First-principles data

transition-state theory on ωB97M(2)//PBE0-D3(BJ) run on gas-phase reaction SnH3Cl → SnH2 + HCl (remark: not checked against measurements) finished: log10 of the HPL rate constant k∞ in s⁻¹ at 200 °C = -9.5, log10 of the HPL rate constant k∞ in s⁻¹ at 300 °C = -5.4, log10 of the HPL rate constant k∞ in s⁻¹ at 400 °C = -2.5
r2SCAN+rVV10 run on cubic-derived (Fm-3m) HfO2 (111) film with 5 layers of metal ions and vacuum on both sides, at -3% biaxial strain, bare, held to its symmetry (remark: not checked against measurements; keeps its phase only while its symmetry is held) finished: surface excess stress parallel to the cell edge of length 6.91 Å (positive values indicate tension) = 6.39 N/m, surface stress f⊥ (perpendicular to the 6.91 Å cell edge, positive for tension) = 6.38 N/m, shear surface stress along the 6.91 Å cell edge (absolute value) = 0.01 N/m
r2SCAN+rVV10 run on bare Cu(111) surface, reaction C6H6N* + H2 → aniline + H* at a full inhibitor layer of aniline (bound by aniline → C6H6N* + ½ H2; 5.4 per nm²), 1.48 nm² cell finished: dTS(H–N) of the bond formed in the reaction = 1.63 Å, H-H separation in the transition state, bond broken in the reaction = 0.87 Å, shorter of the two scissile nitrogen–copper bond distances at the transition state = 1.97 Å, nitrogen–copper distance in the transition state for the longer of the two such bonds broken in the reaction = 2.86 Å, lower limit of the transition-state imaginary frequency = 390 cm^-1, ΔE_ZPE of the transition state with respect to the isolated reactants = 0.12 eV
TASK on r2SCAN geometries run on F-43m InAs containing 5.6×10²⁰ cm⁻³ of Se_As defects (3.12% of As sites), periodic array of neutral dopants, at the undoped r2SCAN+rVV10 lattice, no spin-orbit coupling (remark: not checked against measurements) finished: valence-band shift ΔEv relative to the undoped crystal, aligned at the host cores = -0.069 eV, spectral weight PKm(k) of the valence band edge state = 98 %, proportion of the VBM wavefunction residing on Se = 1.4 %, host-core-aligned shift of the conduction band minimum (CBM) with doping = -0.083 eV, fraction of spectral weight preserved at the conduction band edge = 99 %, percentage contribution of selenium to the conduction band minimum (CBM) = 1.3 %